r2SCAN run on LaIrIn₂ (space group Cmcm) finished: density of states at the Fermi level with spin-orbit coupling = 0.45 per eV per atom
r2SCAN run on Y₆C₂NTe₃ (space group C2/m) finished: density of states at the Fermi level with spin-orbit coupling = 0.26 per eV per atom
r2SCAN run on Sc₂MgAu (space group P4/mmm) finished: density of states at the Fermi level with spin-orbit coupling = 0.29 per eV per atom
r2SCAN run on Ta3W5 (space group Im-3m) finished: density of states at the Fermi level with spin-orbit coupling = 0.44 per eV per atom, cohesive energy with SOC = 7.67 eV per atom
r2SCAN+rVV10 run on Sn₅Sb₄Se (space group I4/mmm) finished: density of states at the Fermi level with spin-orbit coupling = 0.38 per eV per atom
r2SCAN run on Mg₃TaRh₄ (space group R3̄m) finished: density of states at the Fermi level with spin-orbit coupling = 0.26 per eV per atom, cohesive energy with SOC = 4.87 eV per atom
r2SCAN+rVV10 run on SbTe₂ (space group P3̄m1) finished: density of states at the Fermi level with spin-orbit coupling = 0.69 per eV per atom
r2SCAN run on Sr2Pd3AuGa4 (space group P-4m2) finished: density of states at the Fermi level with spin-orbit coupling = 0.48 per eV per atom
r2SCAN run on LaNdOs₂P₂O₂ (space group P4mm) finished: density of states at the Fermi level with spin-orbit coupling = 0.17 per eV per atom
r2SCAN+rVV10 run on PaAsTe (space group I4/mmm) finished: density of states at the Fermi level with spin-orbit coupling = 0.96 per eV per atom
r2SCAN run on FeRhPt₄ (space group P1̄) finished: density of states at the Fermi level with spin-orbit coupling = 0.87 per eV per atom, cohesive energy with SOC = 5.21 eV per atom
r2SCAN run on La3PdPt2Sn3 (space group P-62m) finished: density of states at the Fermi level with spin-orbit coupling = 0.34 per eV per atom